We ran ωB97M-V//ωB97X-D3(BJ) on SiCl2(NH2)⁻(g) → SiCl2(g) + NH2⁻(g) (remark: not checked against measurements) and found that its E_diss at 0 K is 4.29 eV.
We ran ωB97M-V//ωB97X-D3(BJ) on the gas-phase dissociation Zn(O2CH)2⁺ (rearranged) → Zn(O2CH)⁺ + O2CH (remark: not checked against measurements) and found that its E_diss at 0 K is 2.27 eV.